First-principles data

Formula & Symmetry & System & Functional & Work function [eV] \\
\hline
SiB6CP6 & R3m & (11-20) surface & r2SCAN+rVV10 & 5.27 \\
Pd6PtAu2Hg9(100) slab & Cmmm, #65 & - & DFT (r2SCAN) & 4.56 \\
VIr4Be3(212) slab & Pmmn, #59 & - & DFT (r2SCAN) & 5.19 \\
Sc2Zr5N8(0001) slab & R-3m, #166 & - & DFT (r2SCAN) & 6.17 \\
KPtGa6(100) slab & P4/nmm, #129 & - & DFT (r2SCAN) & 3.77 \\
Ru2Nb3O10(120) slab & Pna2_1, #33 & - & DFT (r2SCAN) & 4.55 \\
Zr5As3O(11-22) slab & P6_3/mcm, #193 & - & DFT (r2SCAN) & 3.52 \\
Fe2Al & P-3m1 & (01-12) surface & DFT (r2SCAN) & 4.29 \\
NiRhBi4(010) slab & P2_1/c, #14 & non-spin-polarized & r2SCAN+rVV10 & 4.33 \\
La2Tm3Ru2(01-1) slab & P-1, #2 & - & DFT (r2SCAN) & 2.64 \\
Ba5O4(101) slab & I4/m, #87 & - & DFT (r2SCAN) & 2.45 \\
B2 RhGa(211) slab & - & - & DFT (r2SCAN) & 4.70 \\
CoIr2(013) slab & Immm, #71 & - & DFT (r2SCAN) & 5.35 \\
ZrSb2(111) slab & P4/nmm, #129 & - & DFT (r2SCAN) & 4.43 \\
RhPt5(10-14) slab & P-3m1, #164 & - & DFT (r2SCAN) & 5.63 \\
TaCo5 & Pmmn & (130) surface & DFT (r2SCAN) & 4.93 \\
Ba3Pt2Bi7 & P2/m & (10-1) surface & r2SCAN+rVV10 & 3.61 \\
Y2PdN(130) slab & Cmcm, #63 & - & DFT-LDA & 3.36 \\
ScPtAs(110) slab & F-43m, #216 & - & DFT (r2SCAN) & 3.83 \\
Ti2Mo2Ru & I4/mmm & (118) surface & DFT (r2SCAN) & 3.71 \\
Ti5Ge4(111) slab & Pnma, #62 & - & DFT (r2SCAN) & 4.30 \\
YRh3(10-12) slab & P6_3/mmc, #194 & - & DFT (r2SCAN) & 3.80 \\
Pd2Al(110) slab & I4/mmm, #139 & - & DFT (r2SCAN) & 4.74 \\
ordered AcSe0.5S0.5(10-14) slab & R-3m, #166 & - & DFT (r2SCAN) & 1.91 \\